Task: estimate the r2SCAN+rVV10 result for an orthorhombic (Pca2_1) Hf<sub>0.5</sub>Zr<sub>0.5</sub>O<sub>2</sub>(001) ferroelectric capacitor with Ti-terminated TiN(111) electrodes at zero bias (8 cation planes thick, ordered alloy, rock-salt TiN strained to fit the film, single domain, polarization counted from cubic fluorite, with Sn in place of all the outermost cations at its top interface, polarized away from the top interface) (remark: not checked against measurements; an interface reacted; the film became distorted at an interface).
Answer: out-of-plane electric field in the film (negative if it opposes the polarization) -11.0 MV/cm